Calculated properties

C15H13N5O (P-1) was studied in r2SCAN+rVV10, where its E above hull equals 449 meV per atom, its cohesive energy Ec equals 4.90 eV per atom and its mass per unit volume equals 1.44 g/cc.
Ca1 Ga1 Zn11 (C2/m) was studied in DFT (r2SCAN), where its width of the energy range where the principal components of Re ε differ in sign equals 0.00 eV and its interband ε2 averaged over 800–2500 nm equals 71.
Within DFT (r2SCAN), O1 Zr4 (Pm-3m) is found to have a Drude plasma frequency of 4.77 eV, a Fermi velocity vF (rms) of 5.01 ×10⁵ m/s and a ρ0 × λ of 11.1 ×10⁻¹⁶ Ω m².
Ag1 O3 Pu1 (Pnma) was studied in hybrid DFT (HSE06), where its calculated minimum vertical gap between the valence and conduction bands equals 1.87 eV.
BaOs4Sb12 (Im-3) was studied in DFT (r2SCAN), where its occupation n_5p per Sb atom equals 3.3 and its Sb 5p-band center vs. EF (occupied states) equals -2.77 eV.
Within DFT (r2SCAN), Ga1 Ir1 Li4 O6 (C2) is found to have an average Bader volume per Li atom of 2.9 Å³, an average Bader volume per Ga atom of 6.9 Å³, an average Bader volume per Ir atom of 11.1 Å³ and an average Bader volume per O atom of 12.9 Å³.
Within DFT (r2SCAN), Ba1 Be1 O4 Si1 (Cm) is found to have a modulus of rigidity of 33.8 GPa, an E-modulus of 90.8 GPa, a Poisson's ratio of 0.34, a mass per unit volume of 4.14 g/cc, a modulus of hydrostatic compression of 92.3 GPa and a Ranganathan–Ostoja-Starzewski anisotropy index of 9.8.
Within r2SCAN shifted to the HSE06 gap, Ba3GeO5 (I4/mcm) is found to have a long-wavelength refractive index of 1.88, an electronic part of the relative permittivity (εel) of 3.54, a n(589 nm) of 1.91, a long-wavelength birefringence of 0.003, a double refraction for 589 nm light of 0.004 and an Abbe's number of 42. In experiments on Ba3GeO5 (tetragonal), the refractive index is 1.9 (at 589 nm, least principal value).